First-principles data

Crystal	Case	Method	Remark	0 K thermochemical threshold energy [eV]
the gas-phase dissociative ionization e⁻ + Et2S → CH3CHSCH2CH3⁺ + H + 2 e⁻	parent molecule: diethyl sulfide	B2GP-PLYP-D3(BJ)//ωB97X-D3(BJ)	not checked against measurements	10.10
gas-phase dissociative electron attachment e⁻ + SiMe3(CH2tBu) → SiMe2(CH2tBu) + CH3⁻	-	PBE0-D3(BJ)//ωB97X-D3(BJ)	not checked against measurements	3.79
gas-phase dissociative ionization e⁻ + Al(iPr)2 → Al(iPr) + iPr⁺ + 2 e⁻	-	PBE0-D3(BJ)//ωB97X-D3(BJ)	not checked against measurements	8.87
gas-phase dissociative electron attachment e⁻ + Rh(MeCp)2 → Rh(MeCp)⁻ + MeCp	-	B2GP-PLYP-D3(BJ)//ωB97X-D3(BJ)	not checked against measurements	3.60
gas-phase dissociative electron attachment e⁻ + ZnMe(OH) → ZnMe⁻ + OH	-	CCSD(T)//ωB97X-D3(BJ)	not checked against measurements	3.65
the gas-phase dissociative electron attachment e⁻ + RuCpEt(CO)2 → RuCp(CO)2 + C2H5⁻	-	B2GP-PLYP-D3(BJ)//ωB97X-D3(BJ)	not checked against measurements	2.69
gas-phase dissociative ionization e⁻ + SiMe2(SiMe3) → SiMe2⁺ + SiMe3 + 2 e⁻	-	r2SCAN-D4//ωB97X-D3(BJ)	not checked against measurements	9.99
the gas-phase ion-pair formation e⁻ + AlMe(OMe) → Al(OMe)⁺ + CH3⁻ + e⁻	-	ωB97M-V//ωB97X-D3(BJ)	not checked against measurements	10.03